Simulation summary

Calculations on a neutral Si-site vacancy (V_Si) (site 4 of 8) in GeSi8C3 [Cm, #8] (36-atom cell) with SCAN yield a density of states within about 0.4 eV of the Fermi level of 0.138 states/eV per atom.

Calculations on neutral interstitial Ge (Ge_i) in Sn3CGe2 [P3m1, #156] (24-atom cell) with LDA yield a density of states within about 0.4 eV of the Fermi level of 0.279 states/eV per atom.